Computed values

HSE06 on r2SCAN geometries run on Co interstitial in a-Al2SiO5, charge state +2, averaged over cells (remark: not checked against measurements; a learned potential made the glass) finished: migration energy barrier to a distance of 10 Å, referenced to the lowest site = 2.40 eV
r2SCAN+rVV10 on r2SCAN geometries run on Ti interstitial in a-Al3O3N, charge state 0, averaged over cells (remark: not checked against measurements; a learned potential made the glass; charge or spin leaves the guest in some cells) finished: migration energy barrier to a distance of 10 Å, referenced to the lowest site = 3.13 eV
DD-PBE0 on r2SCAN geometries run on an extra K atom in amorphous Sc2O3, charge +1, mean over cells (remark: not checked against measurements; a learned potential made the glass; a lower path may be missing) finished: migration energy barrier to a distance of 10 Å, referenced to the lowest site = 3.54 eV
DD-PBE0 on r2SCAN geometries run on an extra Ir atom in amorphous Nb2O5, charge +3, mean over cells (remark: not checked against measurements; a learned potential made the glass; a lower path may be missing; a saddle is unconfirmed; the glass settles at the lowest site, which raises the barrier) finished: migration energy barrier to a distance of 10 Å, referenced to the lowest site = 3.12 eV
DD-PBE0 on r2SCAN geometries run on Ni interstitial in a-GeSe, charge state +1, averaged over cells (remark: not checked against measurements; a learned potential made the glass; charge or spin leaves the guest in some cells) finished: migration energy barrier to a distance of 10 Å, referenced to the lowest site = 1.25 eV
DD-PBE0 on r2SCAN geometries run on an extra Ir atom in amorphous AlN, charge 0, mean over cells (remark: not checked against measurements; a learned potential made the glass; a lower path may be missing) finished: migration energy barrier to a distance of 10 Å, referenced to the lowest site = 3.73 eV
HSE06 on r2SCAN geometries run on additional silver atom in an a-C:H matrix with 36 atomic percent hydrogen, charge state 0, averaged over cells (remark: not checked against measurements; the glass is a bond-switching model; charge or spin leaves the guest in some cells; an electronic state is unsure; may be too low, as a lower state was found; a lower path may be missing) finished: migration energy barrier to a distance of 10 Å, referenced to the lowest site = 1.34 eV
HSE06 on r2SCAN geometries run on an extra Al atom in amorphous GeSe, charge +2, mean over cells (remark: not checked against measurements; a learned potential made the glass; charge or spin leaves the guest in some cells; a lower path may be missing) finished: migration energy barrier to a distance of 10 Å, referenced to the lowest site = 1.74 eV
HSE06 on r2SCAN geometries run on extra Co atom in amorphous SiOₓ with x = 1.75, charge state +1, averaged over cells (remark: not checked against measurements; the glass is a bond-switching model) finished: migration energy barrier to a distance of 10 Å, referenced to the lowest site = 0.77 eV
DD-PBE0 on r2SCAN geometries run on H-free amorphous silicon oxycarbide (9% C) with one extra Ir atom, charge state +1, averaged over cells (remark: not checked against measurements; the glass is a bond-switching model) finished: migration energy barrier to a distance of 10 Å, referenced to the lowest site = 3.86 eV
r2SCAN meta-GGA run on an extra Al atom in amorphous Ta2O5, charge +3, mean over cells (remark: not checked against measurements; a learned potential made the glass) finished: migration energy barrier to a distance of 10 Å, referenced to the lowest site = 2.48 eV
HSE06 on r2SCAN geometries run on extra Sn atom in hydrogenated amorphous silicon carbide (SiC:H) with 42% H, charge state 0, averaged over cells (remark: not checked against measurements; the glass is a bond-switching model; a lower path may be missing) finished: migration energy barrier to a distance of 10 Å, referenced to the lowest site = 2.84 eV
r2SCAN+rVV10 on r2SCAN geometries run on interstitial Y in fluorinated silica glass (SiOF) containing 7% F, charge state +1, averaged over cells (remark: not checked against measurements; the glass is a bond-switching model; charge or spin leaves the guest in some cells; a lower path may be missing; an electronic state is unsure) finished: migration energy barrier to a distance of 10 Å, referenced to the lowest site = 2.76 eV
DD-PBE0 on r2SCAN geometries run on Co interstitial in a-SnO2, charge state +2, averaged over cells (remark: not checked against measurements; a learned potential made the glass; a lower path may be missing) finished: migration energy barrier to a distance of 10 Å, referenced to the lowest site = 2.84 eV
HSE06 on r2SCAN geometries run on Rh interstitial in a-Ta2O5, charge state +2, averaged over cells (remark: not checked against measurements; a learned potential made the glass) finished: migration energy barrier to a distance of 10 Å, referenced to the lowest site = 1.82 eV
DD-PBE0 on r2SCAN geometries run on single Zn atom inserted into an organosilicate glass network (SiCOH) with a 2:3 ratio of methyl groups to Si atoms, charge state 0, averaged over cells (remark: not checked against measurements; the glass is a bond-switching model; a lower path may be missing) finished: migration energy barrier to a distance of 10 Å, referenced to the lowest site = 1.06 eV